Computed values

Crystal, Case, Functional, Remark, Result
bare Ru(10-10) substrate, "ordered monolayer of the carboxylic acid C9H18O2 (R-COOH → RCOO* + ½ H2, R = octyl)", BEEF-vdW on rev-vdW-DF2 geometries, this kind of calculation missed its lab check, packing density with the lowest energy per molecule (out of 3.49 and 4.36) 4.36 molecules/nm²
bare (110)-oriented RuAl surface, "ordered monolayer of the amine C18H39N (R-NH2 → RNH2*, R = octadecyl)", BEEF-vdW on rev-vdW-DF2 geometries, this kind of calculation missed its lab check; r2SCAN+rVV10's magnetism here may be an artefact, "packing density with the lowest energy per molecule (out of 3.19, 3.99 and 5.32) 3.19 molecules/nm²"
bare Re(0001), "ordered monolayer of the carboxylic acid C13H26O2 (R-COOH → RCOO* + ½ H2, R = dodecyl)", r²SCAN+rVV10 on rev-vdW-DF2 geometries, this kind of calculation missed its lab check, "packing density with the lowest energy per molecule (out of 3.81, 4.36 and 5.08) 3.81 molecules/nm²"